Simulation summary

TASK gives oxygen vacancy with incorporated nitrogen near the interface between amorphous Al2O3 and the amorphous InGa3Zn2O8 beneath it (at a depth of 1.2 Å in amorphous Al2O3 from interface 1) (remark: one site in one model; shallow levels aren't counted; includes a wider rearrangement of the stack; a charge that is stable in HSE06 wasn't tried in r2SCAN) a stable charge with the Fermi level at the VBM of amorphous InGa3Zn2O8 of 3 e and a stable charge with the Fermi level at the CBM of amorphous InGa3Zn2O8 of -1 e.